DFT results

ditantalum silicide [I4/mcm], free-standing 0.39 nm thick (101) film, 6 atomic layers, both faces Ta-terminated and cut 0.34 Å above the next Si layer by r2SCAN meta-GGA (remark: not checked against measurements) → energy per atom relative to the bulk crystal at 0 K 1.325 eV atom⁻¹, energy relative to bulk, normalised to the nominal surface area (T = 0 K) 2.59 J/m²
TiSi2 [Cmcm], free-standing 0.71 nm thick (001) film, 4 atomic layers by PBEsol on rescaled r2SCAN geometries (remark: not checked against measurements) → energy per atom relative to the bulk crystal at 0 K 0.461 eV atom⁻¹, energy relative to bulk, normalised to the nominal surface area (T = 0 K) 1.88 J/m²
nickel [Fm-3m], free-standing 0.99 nm diameter [110] nanowire, 18 atoms per repeat by DFT (PBEsol) (remark: not checked against measurements) → energy per atom relative to the bulk crystal at 0 K 0.699 eV atom⁻¹, energy relative to bulk, normalised to the nominal surface area (T = 0 K) 2.66 J/m²
TaN [Fm-3m], free-standing 2.92 nm thick (111) film, 23 atomic layers, both faces Ta-terminated by PBEsol on rescaled r2SCAN geometries (remark: not checked against measurements) → E − E_bulk per atom (0 K, μ of excess atoms set to that of metallic Ta) 0.119 eV atom⁻¹, E_excess/A_nominal at 0 K (surplus atoms vs. metallic Ta) 2.65 J/m²
Mo3Al [Pm-3n], free-standing 0.81 nm diameter [110] nanowire, 24 atoms per repeat, as Al6Mo18 by RPBE on rescaled r2SCAN geometries (remark: not checked against measurements) → energy per atom relative to the bulk crystal at 0 K 1.253 eV atom⁻¹, energy relative to bulk, normalised to the nominal surface area (T = 0 K) 2.65 J/m²
hafnium disilicide [Cmcm], free-standing 0.73 nm thick (001) film, 4 atomic layers by RPBE on rescaled r2SCAN geometries (remark: not checked against measurements) → energy per atom relative to the bulk crystal at 0 K 0.380 eV atom⁻¹, energy relative to bulk, normalised to the nominal surface area (T = 0 K) 1.34 J/m²
tantalum monocarbide [Fm-3m], free-standing 1.12 nm thick (100) film, 5 atomic layers by RPBE on rescaled r2SCAN geometries (remark: not checked against measurements) → energy per atom relative to the bulk crystal at 0 K 0.172 eV atom⁻¹, energy relative to bulk, normalised to the nominal surface area (T = 0 K) 1.36 J/m²
Pt2Al3 [P-3m1], free-standing 0.52 nm thick (0001) film, 5 atomic layers, both faces Al-terminated and cut 0.97 Å above the next Pt layer by PBEsol on rescaled r2SCAN geometries (remark: not checked against measurements) → energy per atom relative to the bulk crystal at 0 K 0.597 eV atom⁻¹, energy relative to bulk, normalised to the nominal surface area (T = 0 K) 1.56 J/m²